{"compound": "Ca2O6TaTi", "space_group": "C2/m", "method": "r2SCAN+U", "gap slope with pressure [meV/GPa]": -21.2, "calculated gap slope with log volume [eV]": 3.69, "calculated least direct gap slope with log volume [eV]": 2.60, "log moment slope with log volume": 0.40, "hydrostatic bulk modulus [GPa]": 174}
{"compound": "cubic O3SrTi", "method": "DFT-r2SCAN", "gap slope with pressure [meV/GPa]": 12.3, "calculated gap slope with log volume [eV]": -2.32, "calculated least direct gap slope with log volume [eV]": -1.72, "hydrostatic bulk modulus [GPa]": 190, "measured": "bulk modulus = 174 GPa"}
{"compound": "CuCrW2O8", "space_group": "C2/c", "method": "r2SCAN+U", "gap slope with pressure [meV/GPa]": 1.9, "calculated gap slope with log volume [eV]": -0.32, "calculated least direct gap slope with log volume [eV]": -0.29, "log moment slope with log volume": 0.18, "hydrostatic bulk modulus [GPa]": 168}
{"compound": "GeSe3Sn2", "space_group": "P3m1", "method": "r2SCAN+rVV10", "gap slope with pressure [meV/GPa]": -71.3, "calculated gap slope with log volume [eV]": 2.44, "calculated least direct gap slope with log volume [eV]": 2.58, "hydrostatic bulk modulus [GPa]": 34.2}
{"compound": "CrCuHfSe4", "space_group": "Imma", "method": "DFT-r2SCAN", "gap slope with pressure [meV/GPa]": -34.7, "calculated gap slope with log volume [eV]": 2.66, "calculated least direct gap slope with log volume [eV]": 2.66, "log moment slope with log volume": 0.52, "hydrostatic bulk modulus [GPa]": 76.7}
{"compound": "AgC2FeO6", "space_group": "R-3", "method": "r2SCAN+U", "gap slope with pressure [meV/GPa]": -45.6, "calculated gap slope with log volume [eV]": 3.48, "calculated least direct gap slope with log volume [eV]": 3.60, "log moment slope with log volume": 0.05, "hydrostatic bulk modulus [GPa]": 76.3}
{"compound": "Al2MgSe4", "space_group": "I-42m", "method": "r2SCAN+rVV10", "gap slope with pressure [meV/GPa]": 88.7, "calculated gap slope with log volume [eV]": -3.73, "calculated least direct gap slope with log volume [eV]": -3.31, "hydrostatic bulk modulus [GPa]": 42.0}
{"compound": "AgCuMgF6", "space_group": "P-31c", "method": "DFT-r2SCAN", "gap slope with pressure [meV/GPa]": -30.5, "calculated gap slope with log volume [eV]": 1.88, "calculated least direct gap slope with log volume [eV]": 1.88, "log moment slope with log volume": 0.75, "hydrostatic bulk modulus [GPa]": 61.8}